a free-standing (112) film of 8 cation layers cut from tetragonal (P42/nmc) ZrO2, indexed on a 3.6 × 3.6 × 5.2 Å cell, with 4 H2O taken up on each face per 37 Å² cell / one-shot HSE06 on r2SCAN+rVV10 orbitals and geometries (remark: not checked against measurements; it may have no barrier to the lower form; sensitive to the arrangement of H; only metastable) / change in ionization potential relative to the bare film (from the bulk VBM, averaged over both surfaces) 0.10 eV
freestanding (-111)-oriented monoclinic HfO2 (P21/c) thin film with a thickness of 5 cation layers, 1 HCl adsorbed on each surface per 44 Å² cell / one-shot HSE06 on r2SCAN+rVV10 orbitals and geometries (remark: not checked against measurements; sensitive to the arrangement of H) / change in ionization potential relative to the bare film (from the bulk VBM, averaged over both surfaces) 0.11 eV
freestanding (-111)-oriented monoclinic Hf0.5Zr0.5O2 (P21/c) thin film with a thickness of 5 cation layers, layered Hf/Zr ordering, 3 adsorbed NH3 per face, 44 Å² surface cell / one-shot HSE06 on r2SCAN+rVV10 orbitals and geometries (remark: not checked against measurements; sensitive to the arrangement of H) / change in ionization potential relative to the bare film (from the bulk VBM, averaged over both surfaces) -2.66 eV